{"compound": "ordered Mg0.5Cd0.25Zn0.25O", "space_group": "Pmm2, #25", "method": "PBEsol", "volume [A^3/atom]": 10.4}
{"compound": "Ge2Si", "space_group": "Pmn2_1, #31", "method": "r2SCAN", "calculated direct band gap [eV]": 0.756}